PBEsol+DMFT run on Nb2RuAl3 (10-10) surface (P6_3/mmc), 4.5 Å thick layer finished: long-time d-shell moment in the paramagnet (maximum over sites) = 0.089 μ_B, largest instantaneous d-shell magnetic moment = 1.743 μ_B, quasiparticle mass enhancement = 1.108
DFT-PBEsol run on Y6TaNbO14 (C2/m), neutral O vacancy (site 4 of 5), 44-atom cell, from the pure elements finished: ΔEf = 6.87 eV
DFT-PBEsol run on La2Rh4AlGe3 (P-4m2), neutral Rh monovacancy (V(Rh)) (site 1 of 3), 30-site supercell, all Δμ = 0 relative to the elemental phases finished: ΔEf = 1.96 eV
HSEsol run on Pb3Sn2Se2Te3 (11-20) surface (R3m), 4.4 Å thick layer finished: conduction band minimum below the vacuum level = 3.38 eV
DFT-HSE06 run on YAgAl (10-10) surface (P-62m), 6.2 Å thick layer (remark: doubtful) finished: mean density of states in a window of roughly ±0.2 eV centred on EF = 0.605 states/eV per atom
MACE-MPA-0+D3(BJ) (machine-learned potential) run on InGaS2 (C2/m) finished: bulk modulus B0 = 34 GPa
DFT-r2SCAN run on MgCuO2 (Cmme), neutral Cu monovacancy (V(Cu)), simulation box of 32 atoms finished: average displacement of first-nearest-neighbor atoms away from the defect site = 0.234 Å, maximum host-atom displacement = 0.342 Å
DFT-r2SCAN run on In3GaN2As2 (Amm2) finished: mean density of states in a window of roughly ±0.4 eV centred on EF = 0.127 states/eV per atom
r2SCAN+D3(BJ) run on RhPdAs (P-62m) finished: volume per atom = 14.6 Å^3/atom
DFT-r2SCAN run on HfNH (1 1 0) surface (F-43m), 8.7 Å thick layer finished: γ_surf = 1.64 J m⁻²
r2SCAN+SOC run on Ir2Rh (0 0 1) surface (Immm), 4.0 Å thick layer finished: work function = 4.92 eV
r2SCAN+SOC run on PdIn (Pm-3m), Sb replacing Pd (Sb(Pd)), site fraction 1/16 finished: mean density of states in a window of roughly ±0.4 eV centred on EF = 0.319 states/eV per atom
DFT-r2SCAN run on Sn3Si5Ge8 (Pm), Ga replacing Sn (Ga(Sn)) (site 1 of 3), site fraction 1/6 finished: lattice parameter along the a axis = 7.013 Å, lattice parameter b = 4.034 Å, c lattice constant = 13.52 Å, mean dopant–neighbour distance over the 4 closest atoms = 2.447 Å, change in average atomic volume = -1.620 %
DFT-r2SCAN run on MgSnP, thin (100)-oriented layer, around 9 Å in thickness, indices relative to the ordered structure's axes, outermost Mg exchanged for In finished: calculated band-gap energy = 0.00 eV
MS-PBEl run on stannite-type Cu2ZnSiTe4, As replacing Te (As(Te)), site fraction 1/16 (remark: doubtful: it includes the strain energy of another functional's geometry) finished: ΔE_sub = 0.49 eV
DFT-r2SCAN run on RbLiSnCl6 (P312) (remark: doubtful) finished: directionally averaged hole effective mass (harmonic mean) = 5.665 m₀
DFT-PBEsol run on Zr3O (P6322), (11-20) surface, 8.4 Å film finished: mean density of states in a window of roughly ±0.2 eV centred on EF = 1.138 states/eV per atom
HSE06+D3(BJ) run on Pt4S3Se3Te2 (Cm), sheet, 1 layer finished: calculated band-gap energy = 0.50 eV
r2SCAN+rVV10 run on Hf2TiNi (P4/mmm) finished: mean density of states in a window of roughly ±0.2 eV centred on EF = 1.051 states/eV per atom, ⟨vF⟩ = 2.749 10⁵ m/s
HISS run on KInS (0 0 1) surface (Cmcm), 12.0 Å thick layer finished: calculated lowest direct bandgap = 1.470 eV
WC run on Mg3Y3PtCuZn (P3), neutral Pt-on-Mg antisite, 27-atom cell finished: mean density of states in a window of roughly ±0.4 eV centred on EF = 0.760 states/eV per atom
PET-MAD-S 1.6+D3(BJ) (machine-learned potential) run on Mg2Cd3S3Se2 (R3m) (remark: without LO-TO splitting) finished: ω_max(Γ) = 375 cm-1
DFT-HSE06 run on Ti5Pd (Cmmm), W substituting for Ti (site 3 of 3), 10% W finished: mean density of states in a window of roughly ±0.4 eV centred on EF = 0.654 states/eV per atom
MVS run on filled skutterudite NdRu4Sb12, neutral Sb on the Ru site (Sb(Ru)), simulation box of 34 atoms finished: mean density of states in a window of roughly ±0.4 eV centred on EF = 0.293 states/eV per atom, spin polarization near EF = 44.31 %, net magnetic moment of the simulation cell (spin only) = 7.14 μ_B, maximum local spin moment = 3.447 μ_B
DFT-PBEsol run on beta-TeO3, Ca replacing Te (Ca(Te)), site fraction 1/8 finished: ΔE_sub = 2.88 eV
DD-r2SCANH run on kesterite-type Cu2ZnSnS4, Si replacing Sn (Si(Sn)), site fraction 1/5 finished: calculated largest gap near EF = 1.394 eV, calculated energy of the lowest unoccupied state relative to the highest occupied state = 1.394 eV
DFT (LDA) run on Tl2ZrS3 (P2_1/m), Sb replacing Zr (Sb(Zr)), site fraction 1/4 (remark: doubtful: it includes the strain energy of another functional's geometry) finished: ΔE_sub = 4.58 eV
DFT-HSE06 run on Hf4NO (1 1 0) surface (P2_1/c), 9.3 Å thick layer finished: calculated band-gap energy = 0.00 eV
GW (G₀W₀@PBEsol) run on CaSn2S5 (Pmmn), 2D slab, 1L finished: calculated band-gap energy = 3.18 eV
DFT-r2SCAN run on Zn2TiO4 (Imma), neutral Zn monovacancy (V(Zn)) (6-fold site), simulation box of 28 atoms finished: average displacement of first-nearest-neighbor atoms away from the defect site = 0.104 Å, maximum host-atom displacement = 0.171 Å
PBE0@PBE run on AlBN2 (P3m1), Si replacing B (Si(B)), site fraction 1/9 finished: calculated largest gap near EF = 2.985 eV, calculated energy of the lowest unoccupied state relative to the highest occupied state = 2.197 eV, net magnetic moment of the simulation cell (spin only) = 1 μ_B, maximum local spin moment = 0.121 μ_B
r2SCAN+D3(BJ) run on HfSn2PtSe8 (Cm), 2D slab, 1L finished: conduction band minimum below the vacuum level = 4.89 eV